DFT results

transition-state theory on optB88-vdW//r2SCAN+rVV10 run on pristine Ru(0001), reaction C6H9* + H2 → BuCCH + H* at a full inhibitor layer of 1-hexyne (bound by BuCCH → C6H9* + ½ H2; 6.3 per nm²), 1.57 nm² surface unit cell, gas-phase pressure of 10 Pa (remark: r2SCAN+rVV10 missed its lab check on layers' densities and losses) finished: −kB d ln k_des/d(1/T) of the gaseous product at 250 °C = 1.50 eV, log10[k_des(product) (s⁻¹)] at 250 °C = 6.5
transition-state theory on optB88-vdW//r2SCAN+rVV10 run on amorphous HfO2 with 6.7 F per nm², bis(cyclopentadienyl)ruthenium adsorbed, 1.19 nm² cell (remark: not checked against measurements; one patch of a glass that a learned potential made; the slab has a lower form) finished: activation energy for molecular desorption from the Arrhenius equation at 250 °C = 1.02 eV, log10 of the molecular desorption rate constant in s⁻¹ at 150 °C = 4.6, log10 of the molecular desorption rate constant in s⁻¹ at 250 °C = 6.9, log10 of the molecular desorption rate constant in s⁻¹ at 350 °C = 8.5, log10 of the molecular desorption rate constant in s⁻¹ at 450 °C = 9.6